With r2SCAN+rVV10, we obtain for Cd substituting for Mn in Ca2MnSbO6 (space group P21/m) (1 in 4) (remark: not the ground state; doubtful: it includes the strain energy of another functional's geometry) a substitution energy of 2.81 eV.

Calculations on a Ga-for-Au substitution (site 3 of 4) in PdAu9Ag2 (space group P4/mmm, tetragonal) (site fraction 1/36) with PBEsol yield a substitution energy of -0.35 eV.

With PET-MAD-S 1.6 (machine-learned potential), we obtain for a Mg-for-Li substitution (site 1 of 3) in Li2PtO3 (space group C2/m, monoclinic) (site fraction 1/12) a substitution energy of -1.36 eV.

Calculations on a Co-for-Fe substitution (next to 4 Fe and 4 Ge) in D03 Fe3Ge (site fraction 1/24) with r2SCAN yield a substitution energy of -0.47 eV.

Calculations on Pb substituting for Ge in GeCu2O4 (space group C2/c) (1 in 4) with BLYP (remark: doubtful: it includes the strain energy of another functional's geometry) yield a substitution energy of 2.12 eV.

With r2SCAN, we obtain for a Si-for-Sb substitution (site 1 of 3) in In2Ga3AlSb6 (space group P-4m2, tetragonal) (site fraction 1/12) a substitution energy of 1.19 eV.

Calculations on a Ge-for-Si substitution in ScPdSi (space group Pnma, orthorhombic) (site fraction 1/8) with r2SCAN+SOC (remark: doubtful: it includes the strain energy of another functional's geometry) yield a substitution energy of 0.11 eV.

With r2SCAN, we obtain for a Nb-for-Al substitution (6-fold site) in theta-Al2O3 (space group C2/m, monoclinic) (site fraction 1/12) a substitution energy of 3.83 eV.

With r2SCAN+SOC, we obtain for a Cd-for-Al substitution (13-fold site) in Co3CuAl4 (space group P4/mmm, tetragonal) (site fraction 1/16) a substitution energy of 1.72 eV.

Calculations on C substituting for B in Cr2B (space group I4/mcm) (1 in 8) with optB88-vdW (remark: doubtful: it includes the strain energy of another functional's geometry) yield a substitution energy of 0.92 eV.

Calculations on Cd substituting for Nb (site 2 of 2) in NbPt3 (space group P21/m) (1 in 8) with PBEsol yield a substitution energy of 1.99 eV.

Calculations on a Ga-for-W substitution in monoclinic ZnWO4 (site fraction 1/4) with AM05 (remark: doubtful: it includes the strain energy of another functional's geometry) yield a substitution energy of 8.02 eV.

With rMS-RPBEl, we obtain for a Sb-for-Sc substitution in ScZrN2 (space group P4/mmm, tetragonal) (site fraction 1/8) (remark: doubtful: it includes the strain energy of another functional's geometry) a substitution energy of 6.97 eV.

With r2SCAN, we obtain for a Pt-for-Pd substitution (site 3 of 4) in CaMg2Pd9 (space group P4/mmm, tetragonal) (site fraction 1/18) a substitution energy of -0.26 eV.

Calculations on Si substituting for Zn (12-fold site) in Zr3Zn3N (space group Fd-3m) (1 in 12) with PBEsol yield a substitution energy of -0.67 eV.

Calculations on a Zn-for-Ga substitution in Cu2Ga2SeTe3 (space group C2, monoclinic) (site fraction 1/8) with r2SCAN+SOC (remark: doubtful: it includes the strain energy of another functional's geometry) yield a substitution energy of -0.03 eV.